Simulation summary

r2SCAN with spin–orbit coupling gives permingeatite (Cu3SbSe4) (remark: The undoped crystal's own electrons and holes change the coefficient by 10 μV/K or more up to 10²¹ per cm³ at 300 K, up to 10²¹ at 600 K and up to 10²¹ at 900 K, and the second set's often at heavier doping and lower temperature too. Those values hang on the overlap, and on giving electrons and holes the same relaxation time. r2SCAN can close a real gap. HSE06 gives these bands no gap) a number density of carriers of each sign without doping at room temperature of 6.5e+20 per cm³, a number density of carriers of each sign without doping at 600 K of 7.3e+20 per cm³ and a number density of carriers of each sign without doping at 900 K of 8.6e+20 per cm³.

HSE06 with spin–orbit coupling predicts that HgZnS2 in I-42d has a number density of carriers of each sign without doping at 900 K of 1.3e+15 per cm³.

HSE06 with spin–orbit coupling gives Bi2AsS2 in C2/m a number density of carriers of each sign without doping at room temperature of 7.4e+17 per cm³, a number density of carriers of each sign without doping at 600 K of 6.8e+18 per cm³ and a number density of carriers of each sign without doping at 900 K of 2e+19 per cm³.

r2SCAN with spin–orbit coupling predicts that Ag2HgGeTe2Se2 in C2 (remark: The undoped crystal's own electrons and holes change the coefficient by 10 μV/K or more up to 10¹⁸ per cm³ at 300 K, up to 10¹⁹ at 600 K and up to 10²⁰ at 900 K, and the second set's often at heavier doping and lower temperature too. Those values, of which some even have their sign reversed, hang on the gap, and on giving electrons and holes the same relaxation time. r2SCAN usually makes a gap too narrow. HSE06 gives these bands a gap of 0.46 eV) has a number density of carriers of each sign without doping at room temperature of 1.5e+17 per cm³, a number density of carriers of each sign without doping at 600 K of 2.3e+18 per cm³ and a number density of carriers of each sign without doping at 900 K of 1e+19 per cm³.

HSE06 with spin–orbit coupling gives Ag2HgGeSeS3 in Cm a number density of carriers of each sign without doping at 600 K of 1.2e+15 per cm³ and a number density of carriers of each sign without doping at 900 K of 7.7e+16 per cm³.

r2SCAN with spin–orbit coupling predicts that BiInTe2 in R3m (remark: The undoped crystal's own electrons and holes change the coefficient by 10 μV/K or more up to 10²⁰ per cm³ at 300 K, up to 10²⁰ at 600 K and up to 10²⁰ at 900 K, and the second set's often at heavier doping and lower temperature too. Those values hang on the overlap, and on giving electrons and holes the same relaxation time. r2SCAN can close a real gap. HSE06 gives these bands no gap) has a number density of carriers of each sign without doping at room temperature of 3.7e+19 per cm³, a number density of carriers of each sign without doping at 600 K of 6.1e+19 per cm³ and a number density of carriers of each sign without doping at 900 K of 1.1e+20 per cm³.

HSE06 with spin–orbit coupling predicts that Zn2SnTe4 in P-42m has a number density of carriers of each sign without doping at room temperature of 6.2e+16 per cm³, a number density of carriers of each sign without doping at 600 K of 1.7e+18 per cm³ and a number density of carriers of each sign without doping at 900 K of 7.8e+18 per cm³.

HSE06 with spin–orbit coupling predicts that Cs7Au5O2 in Immm has a number density of carriers of each sign without doping at 900 K of 4.3e+15 per cm³.

HSE06 with spin–orbit coupling gives Tl6TeO12 in R-3 a number density of carriers of each sign without doping at 600 K of 3.3e+16 per cm³ and a number density of carriers of each sign without doping at 900 K of 8.6e+17 per cm³.

HSE06 with spin–orbit coupling gives SnAs4Te7 in P-3m1 a number density of carriers of each sign without doping at room temperature of 5.9e+17 per cm³, a number density of carriers of each sign without doping at 600 K of 8e+18 per cm³ and a number density of carriers of each sign without doping at 900 K of 2.9e+19 per cm³.

HSE06 with spin–orbit coupling predicts that Cd3ZnTe4 in P-43m has a number density of carriers of each sign without doping at 900 K of 2.6e+15 per cm³.

HSE06 with spin–orbit coupling predicts that BaCu2SnS4 in P3121 has a number density of carriers of each sign without doping at 900 K of 2.1e+15 per cm³.

HSE06 with spin–orbit coupling predicts that Cu2MgSnSe4 in I-4 has a number density of carriers of each sign without doping at 600 K of 2.6e+15 per cm³ and a number density of carriers of each sign without doping at 900 K of 1.2e+17 per cm³.

HSE06 with spin–orbit coupling gives stannite Ag2CdGeSe4 a number density of carriers of each sign without doping at 600 K of 4.5e+15 per cm³ and a number density of carriers of each sign without doping at 900 K of 1.5e+17 per cm³.

r2SCAN with spin–orbit coupling gives InP5 in Pmc21 (remark: The undoped crystal's own electrons and holes change the coefficient by 10 μV/K or more up to 10¹⁸ per cm³ at 600 K and up to 10¹⁹ at 900 K, and the second set's often at heavier doping and lower temperature too. Those values hang on the gap, and on giving electrons and holes the same relaxation time. r2SCAN usually makes a gap too narrow. HSE06 gives these bands a gap of 0.90 eV) a number density of carriers of each sign without doping at room temperature of 9.9e+13 per cm³, a number density of carriers of each sign without doping at 600 K of 1.7e+17 per cm³ and a number density of carriers of each sign without doping at 900 K of 3.1e+18 per cm³.

r2SCAN with spin–orbit coupling predicts that Mg2Sn2AsP3 in C2 has a number density of carriers of each sign without doping at 900 K of 2.5e+15 per cm³.

HSE06 with spin–orbit coupling predicts that MgCd7Te8 in F-43m has a number density of carriers of each sign without doping at 900 K of 1.9e+15 per cm³.

r2SCAN with spin–orbit coupling gives TaN in I41md (remark: The undoped crystal's own electrons and holes change the coefficient by 10 μV/K or more up to 10¹⁸ per cm³ at 600 K and up to 10¹⁹ at 900 K, and the second set's often at heavier doping and lower temperature too. Those values hang on the gap, and on giving electrons and holes the same relaxation time. r2SCAN usually makes a gap too narrow. HSE06 gives these bands a gap of 0.75 eV) a number density of carriers of each sign without doping at room temperature of 4.4e+14 per cm³, a number density of carriers of each sign without doping at 600 K of 2.3e+17 per cm³ and a number density of carriers of each sign without doping at 900 K of 2.8e+18 per cm³.

HSE06 with spin–orbit coupling gives WMoSe3S in P-6m2 a number density of carriers of each sign without doping at 600 K of 1.7e+16 per cm³ and a number density of carriers of each sign without doping at 900 K of 3.9e+17 per cm³.

r2SCAN with spin–orbit coupling gives BaSbSe2F in P-1 (remark: The undoped crystal's own electrons and holes change the coefficient by 10 μV/K or more up to 10¹⁸ per cm³ at 900 K, and the second set's often at heavier doping and lower temperature too. Those values hang on the gap, and on giving electrons and holes the same relaxation time. r2SCAN usually makes a gap too narrow. HSE06 gives these bands a gap of 1.78 eV) a number density of carriers of each sign without doping at 900 K of 7.2e+16 per cm³.

r2SCAN with spin–orbit coupling gives AgInZrS4 in Imma (remark: The undoped crystal's own electrons and holes change the coefficient by 10 μV/K or more up to 10¹⁸ per cm³ at 900 K, and the second set's often at heavier doping and lower temperature too. Those values hang on the gap, and on giving electrons and holes the same relaxation time. r2SCAN usually makes a gap too narrow. HSE06 gives these bands a gap of 1.45 eV) a number density of carriers of each sign without doping at 600 K of 1.2e+16 per cm³ and a number density of carriers of each sign without doping at 900 K of 5.2e+17 per cm³.

r2SCAN with spin–orbit coupling gives BaMgAs2 in Fmm2 (remark: The undoped crystal's own electrons and holes change the coefficient by 10 μV/K or more up to 10²⁰ per cm³ at 300 K, up to 10²¹ at 600 K and up to 10²¹ at 900 K, and the second set's often at heavier doping and lower temperature too. Those values, of which some even have their sign reversed, hang on the gap, and on giving electrons and holes the same relaxation time. r2SCAN usually makes a gap too narrow. HSE06 gives these bands a gap of 0.12 eV) a number density of carriers of each sign without doping at room temperature of 1.5e+19 per cm³, a number density of carriers of each sign without doping at 600 K of 5e+19 per cm³ and a number density of carriers of each sign without doping at 900 K of 1.1e+20 per cm³.

r2SCAN with spin–orbit coupling gives Ag2AuPS4 in Fmm2 a number density of carriers of each sign without doping at 900 K of 1.6e+16 per cm³.

r2SCAN with spin–orbit coupling predicts that BaAgAuSe2 in Cmme (remark: The undoped crystal's own electrons and holes change the coefficient by 10 μV/K or more up to 10¹⁸ per cm³ at 900 K, and the second set's often at heavier doping and lower temperature too. Those values hang on the gap, and on giving electrons and holes the same relaxation time. r2SCAN usually makes a gap too narrow. HSE06 gives these bands a gap of 1.26 eV) has a number density of carriers of each sign without doping at 600 K of 9.6e+15 per cm³ and a number density of carriers of each sign without doping at 900 K of 3.3e+17 per cm³.

HSE06 with spin–orbit coupling gives InNbO3 in R-3 a number density of carriers of each sign without doping at 900 K of 1.7e+16 per cm³.

HSE06 with spin–orbit coupling gives LaAgZnAs2 in P3m1 a number density of carriers of each sign without doping at 600 K of 3.5e+16 per cm³ and a number density of carriers of each sign without doping at 900 K of 8.4e+17 per cm³.

HSE06 with spin–orbit coupling predicts that Ba2Ca2Bi2Se in I4/mmm has a number density of carriers of each sign without doping at room temperature of 9.2e+14 per cm³, a number density of carriers of each sign without doping at 600 K of 2.7e+17 per cm³ and a number density of carriers of each sign without doping at 900 K of 2.4e+18 per cm³.

r2SCAN with spin–orbit coupling gives Be2Sn2As3P in C2 (remark: The undoped crystal's own electrons and holes change the coefficient by 10 μV/K or more up to 10¹⁸ per cm³ at 900 K, and the second set's often at heavier doping and lower temperature too. Those values hang on the gap, and on giving electrons and holes the same relaxation time. r2SCAN usually makes a gap too narrow. HSE06 gives these bands a gap of 1.26 eV) a number density of carriers of each sign without doping at 600 K of 4.9e+15 per cm³ and a number density of carriers of each sign without doping at 900 K of 2.1e+17 per cm³.

HSE06 with spin–orbit coupling gives gamma-MoC in P-6m2 a number density of carriers of each sign without doping at room temperature of 3e+21 per cm³, a number density of carriers of each sign without doping at 600 K of 3e+21 per cm³ and a number density of carriers of each sign without doping at 900 K of 3.1e+21 per cm³.

r2SCAN with spin–orbit coupling predicts that Cd2Sn2SbAs3 in C2 (remark: The undoped crystal's own electrons and holes change the coefficient by 10 μV/K or more up to 10¹⁹ per cm³ at 300 K, up to 10¹⁹ at 600 K and up to 10²⁰ at 900 K, and the second set's often at heavier doping and lower temperature too. Those values, of which some even have their sign reversed, hang on the gap, and on giving electrons and holes the same relaxation time. r2SCAN usually makes a gap too narrow. HSE06 gives these bands a gap of 0.11 eV) has a number density of carriers of each sign without doping at room temperature of 5.7e+17 per cm³, a number density of carriers of each sign without doping at 600 K of 2.4e+18 per cm³ and a number density of carriers of each sign without doping at 900 K of 6.2e+18 per cm³.

HSE06 with spin–orbit coupling predicts that KTlO in C2/m has a number density of carriers of each sign without doping at 900 K of 1.5e+15 per cm³.

r2SCAN with spin–orbit coupling gives MgGaN in P4/nmm (remark: The undoped crystal's own electrons and holes change the coefficient by 10 μV/K or more up to 10²¹ per cm³ at 300 K, up to 10²¹ at 600 K and up to 10²¹ at 900 K, and the second set's often at heavier doping and lower temperature too. Those values, of which some even have their sign reversed, hang on the overlap, and on giving electrons and holes the same relaxation time. r2SCAN can close a real gap) a number density of carriers of each sign without doping at room temperature of 4.8e+21 per cm³, a number density of carriers of each sign without doping at 600 K of 4.8e+21 per cm³ and a number density of carriers of each sign without doping at 900 K of 4.8e+21 per cm³.